crystal & case & theory & remark & result \\
\hline
transition state of the gas-phase protolysis Rh(C2H4)2Cp + CH3SH → Rh(C2H4)2(CH3S) + CpH & S = 0 pathway & ωB97X-D3(BJ) & - & imaginary frequency magnitude 1035 cm^-1; total Hirshfeld charge of the reactant 1 fragment 0.02 e \\
c-BN & defect pair of Be incorporated on the B sublattice and Mg incorporated on the B sublattice (Be_B–Mg_B), charge -1, spin 1/2, about Cs symmetry, nucleus: B with 4 N at 1.53 to 1.57 Å, 2.75 Å from the atom with the most spin, mean of 2 alike & HSE06 & in a test radical the isotropic part was over 25% off the all-electron value & isotropic hyperfine parameter a for ¹¹B -5.44 MHz; A_dip(¹¹B) (A∥ = A_iso + 2A_dip) 0.80 MHz \\